First-principles data

Q: What does PET-MAD-S 1.6 (machine-learned potential) give for the Mg4AlSb (11-20) surface (R-3m) (9.4 Å film)?
A: The E_surf is 0.70 J/m^2.

Task: estimate the DFT (PBEsol) result for the (110) surface of RuNiAl2 (P4/mmm) (10.5 Å film).
Answer: E_vac − EF 4.88 eV

Q: What does DFT (r2SCAN) give for the hexagonal ZnSe (10-10) surface (3.5 Å film)?
A: The ionization energy is 5.96 eV.
Experiment gives ZnSe (F-43m) an ionisation energy of 6.82 eV (vacuum-cleaved surface).

Q: What does PET-OMat-S (machine-learned potential) give for RbYCdAs2 (Cmc2_1)?
A: The mean atomic volume is 28.3 A^3/atom.

Q: What does RPBE give for Pb incorporated on the Co sublattice in NiCo2S4 (I4_1/amd) (1 in 8) (remark: doubtful: it includes the strain energy of another functional's geometry)?
A: The energy of substitution is 2.36 eV.

Task: estimate the DFT (PBEsol) result for Cd6ZnTe7 (Cm).
Answer: formation energy per atom -0.38 eV atom⁻¹

Task: estimate the DFT (r2SCAN) result for the HfZrSe4 (010) surface (P2_1/m) (4.0 Å film).
Answer: electron affinity 4.39 eV

Task: estimate the PET-OMAD-S (machine-learned potential) result for AgInSn (P3m1).
Answer: compression modulus 59 GPa

Q: What does MS2 give for the (11-20) surface of LiGaSe2 (R3m) (8.1 Å film)?
A: The ionization energy is 6.02 eV.

Q: What does DFT (LDA) give for HfZrSiGeO8 (I-4m2)?
A: The formation energy per atom is -3.21 eV atom⁻¹.

Q: What does DFT (PBE) give for the AgAu (101) surface (P4/mmm) (9.4 Å film) (remark: doubtful: it includes the strain energy of another functional's geometry)?
A: The E_surf is 0.73 J/m^2.

Task: estimate the DFT (PBEsol) result for a neutral Pt monovacancy in half-Heusler YPtSb (24-atom cell, from the pure elements).
Answer: formation enthalpy 1.64 eV

Q: What does DFT (PBEsol) give for a neutral Ti monovacancy in rhombohedral BaTiO3 (R3m) (35-atom cell)?
A: The mean outward NN displacement Δr around the defect is 0.270 Å and the displacement d_max of the most displaced host atom is 0.283 Å.

Task: estimate the HSE06@PBE result for the Cd3SeTe2 (100) surface (Imm2) (6.8 Å film).
Answer: ionization energy 5.80 eV

Task: estimate the TPSS result for Sr2BiNbO6 (I4/m) (remark: doubtful: it includes the strain energy of another functional's geometry).
Answer: formation energy per atom -2.50 eV atom⁻¹

Task: estimate the HSE03 result for LiAlS2 (P3m1).
Answer: computed minimum direct band gap 2.363 eV

Q: What does PET-OMat-S (machine-learned potential) give for Hf2CoNi3Si4 (Cm)?
A: The formation energy per atom is -0.74 eV atom⁻¹.

Task: estimate the DFT (PBE) result for WGeSi (I4mm).
Answer: elastic modulus C13 93.78 GPa, elastic modulus C33 418.1 GPa and elastic modulus C44 164.7 GPa

Q: What does DFT (PBE) give for the L12 TiCo3 (111) surface (Pm-3m) (6.1 Å film) (remark: doubtful: it includes the strain energy of another functional's geometry)?
A: The E_surf is 2.70 J/m^2.

Task: estimate the MEAM (force field) result for the hcp Rh (10-11) surface (P6_3/mmc) (8.2 Å film).
Answer: E_surf 2.75 J/m^2

Q: What does SCAN give for the beta-Li2SO4 (001) surface (7.9 Å film)?
A: The ionization energy is 7.32 eV.

Task: estimate the HSEsol result for a (0001) film of AgCu3O2 (about 12 Å thick (on the ordered crystal's own axes)).
Answer: ionization energy 6.31 eV

Task: estimate the DFT (r2SCAN) result for the (010) surface of B2NAs (C2/m) (3.9 Å film).
Answer: E_vac − EF 4.85 eV

Q: What does DFT (r2SCAN) give for the rutile-type ZrO2 (100) surface (9.7 Å film)?
A: The ionization energy is 7.87 eV.